Computed values

beta-trilithium nitride (space group P63/mmc)
functional: DFT-r2SCAN
net magnetization: 0.0 μB per atom

NaVO2(OH)2 (space group Pnma)
functional: DD-r2SCANH
calculated energy gap: 8.1 eV

boron-doped diamond (C) with [B] = 10^20 cm⁻³ grown at 1700 °C
functional: HSE (25% exact exchange, 33% in cubic BN)
acceptor level measured from the valence-band edge: 0.318 eV

lithium cesium tungstate (space group I-4)
functional: DFT-r2SCAN
crystal density: 4.45 g/cm3
E_compound − E_competing phases: -24 meV atom⁻¹
cohesive energy Ec: 5.49 eV atom⁻¹

Rh3TlB2(10-10) slab (space group P-6m2)
functional: r2SCAN+rVV10
E_surf: 1.9 J/m²

YAlGeO5 (space group Pbam)
functional: DFT-HSE06
calculated minimum direct band gap: 5.95 eV

Sr3Pb (space group Pm-3m)
functional: DFT-PBE
crystal density: 4.86 g/cm3
E_compound − E_competing phases: 94 meV atom⁻¹
cohesive energy Ec: 2.26 eV atom⁻¹
total DOS at the Fermi energy: 0.32 per eV per atom

Ra2CaF6 (space group P-3)
functional: r2SCAN+rVV10
atomic volume: 17 Å^3/atom

ThCr2Si2-type CeIr2Si2(001) slab
functional: DFT-r2SCAN
E_surf: 1.5 J/m²

ZnBe2N2 (space group P-3m1)
functional: DFT-HSE06
net magnetization: 0.0 μB per atom

(Ca, O) pair in the Al13Ga23N36 host
functional: VASP (PBE+U)
defect level above the VBM: 0.4571 eV
log₁₀ of the hole capture rate constant: -6.79 cm³/s
temperature of the DLTS peak: 220 K
photoluminescence (PL) transition energy: 3.02 eV

Al Σ5(210) grain boundary co-doped with Ca and Cu
functional: our DFT code (PBE)
GB energy: -0.290 J/m²
interface separation work (W_sep): 1.73 J/m²
grain-boundary segregation energy E_seg: -0.921 eV per solute

La2RhPtH (space group Amm2)
functional: r2SCAN+rVV10
net magnetization: 0.0 μB per atom

HfGeTe (space group P4/nmm)
functional: DFT-HSE06
calculated energy gap: 0.0 eV

LaPtP(112) slab (space group I41md)
functional: DFT-r2SCAN
E_surf: 1.0 J/m²

ScCu2 (space group I4/mmm), hydrogen interstitial (H_i)
functional: DFT-r2SCAN
H binding energy (one added atom): 0.38 eV
relaxation volume Ω_rel of an interstitial hydrogen atom: 2.1 Å3
net cell magnetic moment change ΔM for one added H atom: 0.00 μB

Pr2Pt4P3 (space group I-4m2)
functional: DFT-r2SCAN
remark: 4f moments left out
net magnetization: 0.0 μB per atom

CdIBr (space group P-3m1)
functional: DFT-r2SCAN
high-frequency dielectric constant ε∞ (r2SCAN): 4.39

titanium(III) phosphide(100) slab (space group Fm-3m)
functional: DFT-r2SCAN
E_vac − EF: 4.2 eV

cubic barium metatitanate (space group Pm-3m), compare: structure
functional: PBE against the same structure
ΔE_PBE relative to the trial's reported lower-energy structure: 13 meV atom⁻¹

LaRuP(001) slab (space group P4/nmm)
functional: DFT-r2SCAN
E_surf: 0.4 J/m²

La3MgAlS7 (space group P63)
functional: r2SCAN+U, scaled to measurement
Mn²⁺ luminescence energy from r2SCAN+U: 1.55 eV

Ba3AlN3 (space group P63/m)
functional: DFT-HSE06
calculated energy gap: 1.1 eV

orthorhombic PtSi (space group Pnma), (011) surface
functional: PET-MAD, on a structure that it relaxed and DFT didn't
O adsorption energy from a machine-learned potential (structure relaxed with the same potential): -0.33 eV
MLIP adsorption energy of CO (MLIP-relaxed structure): -0.59 eV
adsorption energy difference E_ads(O) − E_ads(CO) from MLIP relaxations: 0.26 eV